Calculated properties

r²SCAN+D3(BJ) gives ordered MgHfAs0.5P1.5 (Pm, No. 6) (P = 1.5 GPa) a DOS near EF (about ±0.2 eV) of 0.137 states/eV per atom. r2SCAN predicts that ScCu3 (P63/mmc, No. 194) (keeping the ScRh3 lattice) has a DOS near EF (about ±0.2 eV) of 0.548 states/eV per atom. HSE06 gives AlBAsSb (Pmm2) (+4.5% uniaxial strain along [001]) a DOS near EF (about ±0.2 eV) of 0.029 states/eV per atom. BLYP gives Sc3CoIn2 (P4/mmm, No. 123) a DOS near EF (about ±0.2 eV) of 0.723 states/eV per atom. HSE06 gives AlHfBi (P4/nmm) a DOS near EF (about ±0.2 eV) of 0.252 states/eV per atom. HISS gives ZrTaAu8 (Cmmm, No. 65) a DOS near EF (about ±0.2 eV) of 0.369 states/eV per atom. r2SCAN gives Y2Ag2ZnHgGa4 (C222) a DOS near EF (about ±0.2 eV) of 0.317 states/eV per atom. revTPSS gives HfIr2Cu (I4/mmm, No. 139) a DOS near EF (about ±0.2 eV) of 0.753 states/eV per atom and a mean magnitude of the group velocity on the Fermi surface of 3.889 10⁵ m/s. r²SCAN-L predicts that TiGaAl2 (I4/mmm) (on the lattice of ZrGaAl2) has a DOS near EF (about ±0.2 eV) of 0.421 states/eV per atom and a mean magnitude of the group velocity on the Fermi surface of 5.098 10⁵ m/s. r2SCAN predicts that 2H-NbSe2 (P63/mmc, No. 194) has a DOS near EF (about ±0.2 eV) of 0.928 states/eV per atom. MGGAC gives Sn3TeS2Se3 (P3m1, No. 156) a DOS near EF (about ±0.2 eV) of 0.093 states/eV per atom. HSE06 gives Y2HfN3 (P-3m1, No. 164) a DOS near EF (about ±0.2 eV) of 0.159 states/eV per atom, an isotropic shear modulus μ (Hill approximation) of 153.7 GPa, a Hill Young's modulus EH of 369.6 GPa, an elastic modulus C11 of 405.5 GPa, an elastic modulus C12 of 104.2 GPa and an elastic modulus C13 of 108.8 GPa. HSE12s gives TiAl5 (C2/m) a DOS near EF (about ±0.2 eV) of 0.479 states/eV per atom. PBEsol gives B2 CoAl (Pm-3m, No. 221) (under +3.6% shear between [110] and [001]) a DOS near EF (about ±0.2 eV) of 0.483 states/eV per atom, a mean magnitude of the group velocity on the Fermi surface of 3.072 10⁵ m/s, a strain energy per atom of 6.989 meV per atom and a τ of 5.523 GPa. rVV10 gives LaPtIn3 (I4mm) a DOS near EF (about ±0.2 eV) of 0.516 states/eV per atom. LDA gives WMoCuPt (Pmmm, No. 47) a DOS near EF (about ±0.2 eV) of 0.735 states/eV per atom and a mean magnitude of the group velocity on the Fermi surface of 4.275 10⁵ m/s. r2SCAN predicts that Cr3PtN (Pm-3m, No. 221) (remark: not the ground state; doubtful) has a DOS near EF (about ±0.2 eV) of 1.379 states/eV per atom. r2SCAN predicts that CsO3 (P21, No. 4) (keeping the RbO3 lattice) has a DOS near EF (about ±0.2 eV) of 0.987 states/eV per atom. r²SCAN+SOC gives Ta2Nb2Pt (Cm, No. 8) ([010] axis strained uniaxially by +3.6%) a DOS near EF (about ±0.2 eV) of 0.757 states/eV per atom. optB86b-vdW gives La2Al3Ge (P-6m2, No. 187) (keeping the Sr2Al3Ge lattice) a DOS near EF (about ±0.2 eV) of 0.505 states/eV per atom. PBEsol gives ordered CaPd2Si0.5Ge0.5Bi (Amm2, No. 38) a DOS near EF (about ±0.2 eV) of 0.481 states/eV per atom. MS0 predicts that LaCu2Al (R-3m, No. 166) has a DOS near EF (about ±0.2 eV) of 0.733 states/eV per atom and a mean magnitude of the group velocity on the Fermi surface of 3.930 10⁵ m/s. rev-vdW-DF2 predicts that Pt2CuGa (Cmmm, No. 65) has a DOS near EF (about ±0.2 eV) of 0.324 states/eV per atom and a mean magnitude of the group velocity on the Fermi surface of 7.270 10⁵ m/s. PBEsol gives Co4PtAl5 (P4/mmm, No. 123) (under +3.38% shear between [110] and [001]) a DOS near EF (about ±0.2 eV) of 0.346 states/eV per atom, a strain energy per atom of 5.319 meV per atom and a τ of 4.259 GPa. SCAN predicts that CdNi (R-3m, No. 166) has a DOS near EF (about ±0.2 eV) of 0.844 states/eV per atom. r2SCAN gives Sc4InN2S (P-6m2) a DOS near EF (about ±0.2 eV) of 0.426 states/eV per atom. LAK predicts that SrNiCu2 (R3m) has a DOS near EF (about ±0.2 eV) of 0.449 states/eV per atom and a mean magnitude of the group velocity on the Fermi surface of 5.517 10⁵ m/s. HSE06 predicts that Ba3Mn2O5 (Immm) (remark: not the ground state) has a DOS near EF (about ±0.2 eV) of 0.108 states/eV per atom, a DOS spin polarization near EF of 17.53 % and a maximum local spin moment of 3.369 μB. r2SCAN predicts that Sc2ZrIn (P4/mmm, No. 123) has a DOS near EF (about ±0.2 eV) of 0.862 states/eV per atom and a mean magnitude of the group velocity on the Fermi surface of 3.212 10⁵ m/s. HSE06 predicts that RuB2 (Pmmn, No. 59) (under +1.5% shear between [001] and [100]) has a DOS near EF (about ±0.2 eV) of 0.119 states/eV per atom, a strain energy per atom of 0.743 meV per atom and a τ of 1.784 GPa. r²SCAN+rVV10 predicts that La2Pt2Al (Immm, No. 71) has a DOS near EF (about ±0.2 eV) of 0.694 states/eV per atom. HSE06 gives Sr2Zn2In2GaPb3 (C2) a DOS near EF (about ±0.2 eV) of 0.271 states/eV per atom.